DFT results

With r2SCAN, we obtain for Y2Pt9Bi (P4/mmm) an electron occupation of the 6p subshell per bismuth atom of 2.9 and a barycentre of the filled part of the Bi 6p band referenced to the Fermi energy of -5.51 eV. With r2SCAN, we obtain for GaRh2YGe (#107) a shear modulus of 67.2 GPa, a Young's modulus E of 174 GPa, a Poisson ratio (ν) of 0.29, a ρ of 8.29 g/cm³, an inverse volume compressibility of 139 GPa and a universal elastic anisotropy index of 0.19. Calculations on NaSnAsO7C (#4) with r2SCAN yield an average volume per atom of 14.4 Å³/atom. Calculations on CdMgSeS (#156) with HSE06 yield a calculated smallest valence-to-conduction band separation at the same k-point of 2.42 eV, a calculated band gap including spin-orbit coupling of 2.29 eV and a calculated Eg^dir (with SOC) of 2.29 eV. Calculations on GdLa2B10O19 (#5) with r2SCAN yield a m*_DOS (electrons) of 35 m0, an electron effective density of states (Nc) at 300 K of 5.3e+21 cm^-3, an E(next same-spin CB) − E(lowest CB) of 0.00 eV, an energy offset to the CBM of the other spin channel of 1.01 eV, a hole effective mass of 23 m0 and a hole density-of-states effective mass of 11 m0. With r2SCAN+U, we obtain for CuLu2B4O10 (#14) a depth of the other spin channel's band edge below the valence band maximum of 0.08 eV and an E_CBM(opposite spin) − E_CBM of 3.36 eV. With r2SCAN+rVV10, we obtain for Ba4Si3Br2 (#14) a Si–Si nearest-neighbor distance of 2.39 Å, a shortest Ba–Si distance of 3.23 Å and a shortest Ba–Br distance of 3.26 Å. With r2SCAN+rVV10, we obtain for C12H8CaN2O6 (#14) a me* of 2.50 m0. Calculations on Sn4AuNi2 (#166) with r2SCAN yield a 3d-projected local density of states at the Fermi level per eV per nickel atom of 0.40, a 5d-projected local density of states at the Fermi level per eV per gold atom of 0.10, a 5s-projected local density of states at the Fermi level per eV per tin atom of 0.085 and a 5p-projected local density of states at the Fermi level per eV per tin atom of 0.27. With r2SCAN+rVV10, we obtain for NpBiBr6 (#12) a depth of the other spin channel's band edge below the valence band maximum of 1.66 eV and an E_CBM(opposite spin) − E_CBM of 0.21 eV. With r2SCAN, we obtain for the 119Sn Mössbauer spectrum of Sn4Ir3RhSr2 (#115) a ⟨δ⟩ relative to CaSnO3 or SnO2 of 1.62 mm/s. Calculations on Sn2Ga3CoSc3 (#189) with r2SCAN yield an EFG tensor eigenvalue Vzz for Sc of -0.74 ×10²¹ V/m², a η of the EFG at Sc of 0.42, an absolute value of the nuclear quadrupole coupling constant of scandium of 3.93 MHz, a max. NQR freq. (Sc) of 0.826 MHz, an EFG tensor eigenvalue Vzz for Co of 4.35 ×10²¹ V/m² and a η of the EFG at Co of 0.00.